Q: What does r2SCAN give for Ga4As2O9 [Pbam]?
A: The optical dielectric constant is 3.75, the lowest zone-centre optical mode frequency is 93 cm-1 and the top of the phonon spectrum at Γ with the LO–TO correction applied is 941 cm-1.

Task: estimate the HSE06 result for rhombohedral La3BiO6 [R-3, rhombohedral].
Answer: optical dielectric constant 4.22, lowest zone-centre optical mode frequency -41 cm-1 and top of the phonon spectrum at Γ with the LO–TO correction applied 544 cm-1

Task: estimate the r2SCAN result for Ti4SnO10 [P-1].
Answer: optical dielectric constant 6.11, lowest zone-centre optical mode frequency -97 cm-1 and top of the phonon spectrum at Γ with the LO–TO correction applied 809 cm-1

Task: estimate the HSE06 result for rhombohedral Bi3ScO6 [R-3, rhombohedral].
Answer: optical dielectric constant 4.93, lowest zone-centre optical mode frequency 48 cm-1 and top of the phonon spectrum at Γ with the LO–TO correction applied 648 cm-1

Task: estimate the HSE06, on the structure from r2SCAN+U result for rhombohedral MgNi4O8 [R-3m, rhombohedral].
Answer: optical dielectric constant 6.60

Task: estimate the r2SCAN result for trigonal Ba3MgTaNbO9 [P3m1, trigonal].
Answer: optical dielectric constant 4.37, lowest zone-centre optical mode frequency 100 cm-1 and top of the phonon spectrum at Γ with the LO–TO correction applied 803 cm-1

Task: estimate the r2SCAN result for Ca2Zr3O8 [C2/m].
Answer: optical dielectric constant 3.73, lowest zone-centre optical mode frequency 109 cm-1 and top of the phonon spectrum at Γ with the LO–TO correction applied 687 cm-1

Task: estimate the r2SCAN result for Ti3SnO8 [Cmmm].
Answer: optical dielectric constant 6.09, lowest zone-centre optical mode frequency -55 cm-1 and top of the phonon spectrum at Γ with the LO–TO correction applied 801 cm-1

Task: estimate the HSE06 result for monoclinic TeSO4 [Cc, monoclinic].
Answer: optical dielectric constant 3.62, lowest zone-centre optical mode frequency 77 cm-1 and top of the phonon spectrum at Γ with the LO–TO correction applied 1110 cm-1

Q: What does HSE06 give for rhombohedral TlBO3 [R-3c, rhombohedral]?
A: The optical dielectric constant is 4.00, the lowest zone-centre optical mode frequency is 104 cm-1 and the top of the phonon spectrum at Γ with the LO–TO correction applied is 1371 cm-1.

Task: estimate the r2SCAN result for thortveitite-type Sc2Ge2O7 [C2/m].
Answer: optical dielectric constant 3.58, lowest zone-centre optical mode frequency 32 cm-1 and top of the phonon spectrum at Γ with the LO–TO correction applied 1078 cm-1

Task: estimate the HSE06, on the structure from r2SCAN+rVV10 result for monoclinic ferric arsenate [P21/c, monoclinic].
Answer: optical dielectric constant 3.74